First-principles data

Formula; Space group; System; Method; Remark; Absorption index k at 589 nm
In5GaAs3Sb3; Pmm2; -0.75% biaxial strain in the (100) plane; DFT-r2SCAN; doubtful; 1.143